DFT results

[r²SCAN+rVV10] CS2 [P42/mnm]: cell volume per atom = 26 Å³/atom